DFT results

alpha-PtO₂ [P3̄m1], isolated sheet, 4 layers thick | r2SCAN+D3(BJ) | cleavage energy: 0.50 J/m²
InGaSe2 [P3m1], sheet, 2 layers | PBE+D3(BJ) | cleavage energy: 0.32 J/m²
PbSnO2 [P4mm], sheet, 3 layers | rev-vdW-DF2 | cleavage energy: 0.66 J/m²
ordered Hf₀.₅Zr₀.₅Se₂ [C2/m], isolated sheet, 2 layers thick | PET-OMAD-S+D3(BJ) (machine-learned potential) | cleavage energy: 0.78 J/m²
MoSSe [P3̄m1], isolated sheet, layer number N = 1 | PBE+D3(BJ) | cleavage energy: 0.54 J/m²
α-HgI2 [P42/nmc], sheet, 1 layer | r2SCAN+D3(BJ) | cleavage energy: 0.20 J/m²
WSTe [R3m], isolated sheet, 2 layers thick | PET-OMAD-S+D3(BJ) (machine-learned potential) | cleavage energy: 1.15 J/m²
PtS₂ [P3̄m1], isolated sheet, 2 layers thick | PBE+D3(BJ) | cleavage energy: 0.61 J/m²